1. (100)-oriented orthorhombic Au2Ag surface (space group Cmcm, orthorhombic), 8.2 Å thick film: EAM (force field) surface formation energy 1.0 J m-2